First-principles data

Within r2SCAN+U, HfFe₈Mn₇La₈Ca₈O₄₈ [P1] is found to have an energy of formation of -2.78 eV/atom.